We ran r2SCAN meta-GGA on La$_{3}$Al$_{5}$S$_{12}$ (space group #230) (remark: without LO-TO splitting) and found that its highest zone-center phonon frequency is 492 cm-1.
We ran r2SCAN meta-GGA on ordered CdTe$_{0.25}$Se$_{0.75}$ (space group #215) and found that its mean static permittivity is 10.2, its mean polar phonon is 24 meV and its mean phonon is 15 meV.
We ran r2SCAN+U on Mn$_{2}$VSbO$_{6}$ (space group #14) (at T = 600 K) and found that its frequency below which heat is carried (50%) is 67 cm-1 and its frequency below which heat is carried (90%) is 283 cm-1.
When holes in Cd2SnGeP4 (space group I-4) is calculated with HSE06 + spin-orbit coupling, the Seebeck coefficient at 600 K (doping 1e+18 per cm³) is 597 μV/K, the Seebeck coefficient at 600 K (doping 1e+19 per cm³) is 402 μV/K, the Seebeck coefficient at 600 K (doping 1e+20 per cm³) is 224 μV/K and the Seebeck coefficient at 600 K (doping 1e+21 per cm³) is 91 μV/K.
We ran r2SCAN meta-GGA on double perovskite La$_{2}$MgPtO$_{6}$ and found that its mean on site force constant (La) is 178 N/m, its mean on site force constant (Mg) is 179 N/m, its mean on site force constant (Pt) is 680 N/m and its mean on site force constant (O) is 185 N/m.
When ordered Sr$_{0.75}$Ca$_{0.25}$S (space group #65) is calculated with r2SCAN+rVV10, the nearest neighbours (Ca–S) is 2.91 Å and the nearest neighbours (Sr–S) is 2.97 Å.
We ran PBEsol + spin-orbit coupling on BaMg$_{2}$Au$_{2}$ (space group #139) and found that its plasma energy (a) is 4.5 eV and its plasma energy (c) is 4.2 eV.
When YInO3 (space group P63cm) is calculated with r2SCAN meta-GGA (remark: signs depend on the cell's orientation), the electrons' part of the Pockels coefficient (r33) is -0.09 pm/V, the electrons' part of the Pockels coefficient (r51) is 0.19 pm/V and the electrons' part of the Pockels coefficient (r13) is 0.19 pm/V.